Compound  Space group  Method  Shear modulus μ [GPa]  Modulus of elasticity in tension [GPa]
orthorhombic Ni7GeAs2  Pnma, no. 62  r2SCAN meta-GGA  37  104